Task: estimate the DFT (PBEsol) result for CaCoCO2 [P4/mmm].
Answer: DOS near EF (about ±0.2 eV) 0.647 states/eV per atom, spin polarization around the Fermi energy -46.22 % and largest on-site spin moment 0.662 μ_B

Task: estimate the r2SCAN meta-GGA result for RuCuAl2 intermetallic [Cmme] (uniaxial strain ∥ [100]: +2.4%, transverse dimensions constant).
Answer: DOS near EF (about ±0.2 eV) 0.492 states/eV per atom, ΔE vs. the undeformed cell 8.185 meV atom⁻¹ and uniaxial normal stress (compression negative) 7.966 GPa

Q: What does DFT (PBE) give for the titanium nickel silicide Ti3NiSi4 [Pmm2]?
A: The DOS near EF (about ±0.2 eV) is 0.562 states/eV per atom.

Q: What does DFT-LDA give for SiSb [P-6m2]?
A: The DOS near EF (about ±0.2 eV) is 0.558 states/eV per atom.

Q: What does r2SCAN meta-GGA give for cubic LuH2 (under biaxial strain of -3% in the (001) plane)?
A: The DOS near EF (about ±0.2 eV) is 0.179 states/eV per atom, the average Fermi velocity is 7.723 10⁵ m/s, the ΔE vs. the undeformed cell is 11.03 meV atom⁻¹ and the average in-plane normal stress (+ tensile, − compressive) is -5.269 GPa.

Q: What does r2SCAN meta-GGA give for the strontium calcium ruthenium oxide SrCaRu2O6 [P4/mmm] (under an applied pressure of 12 GPa) (remark: doubtful)?
A: The DOS near EF (about ±0.2 eV) is 0.200 states/eV per atom and the largest on-site spin moment is 1.048 μ_B.

Q: What does r2SCAN meta-GGA give for MnCd intermetallic [Pm-3m] (remark: not the ground state)?
A: The DOS near EF (about ±0.2 eV) is 0.426 states/eV per atom, the average Fermi velocity is 8.170 10⁵ m/s, the spin polarization around the Fermi energy is -40.52 % and the largest on-site spin moment is 4.097 μ_B.

Q: What does r2SCAN meta-GGA give for PdSn4 [Ccce]?
A: The DOS near EF (about ±0.2 eV) is 0.325 states/eV per atom.

Task: estimate the DFT (PBEsol) result for RuMoCN [P6_3mc].
Answer: DOS near EF (about ±0.2 eV) 0.756 states/eV per atom

Task: estimate the DFT (PBE) result for WC-type MoP (under biaxial strain of +1% in the (10-10) plane).
Answer: DOS near EF (about ±0.2 eV) 0.404 states/eV per atom, average Fermi velocity 6.008 10⁵ m/s, ΔE vs. the undeformed cell 3.874 meV atom⁻¹ and average in-plane normal stress (+ tensile, − compressive) 4.406 GPa

Q: What does DFT (PBE) give for the scandium tantalum nitride ScTaN2 [P6_3/mmc] (strained +4.5% in shear between [0001] and [1-100])?
A: The DOS near EF (about ±0.2 eV) is 0.018 states/eV per atom.

Task: estimate the RPBE result for the tantalum niobium selenide TaNbSe5 [I4mm].
Answer: DOS near EF (about ±0.2 eV) 0.523 states/eV per atom